First-principles data

## K3CrO8 (I-42m), Ba substituting for K (12-fold site), 1 in 6
v2-sregTM results
total spin magnetic moment of the cell: 3 μB
maximum local spin moment: 1.558 μB

## Sc$_{4}$InAlN$_{6}$ (No. 156), C on the N site (site 1 of 6), substituted fraction x = 1/24
PBEsol results
remark: doubtful
total spin magnetic moment of the cell: 0.419 μB
maximum local spin moment: 0.122 μB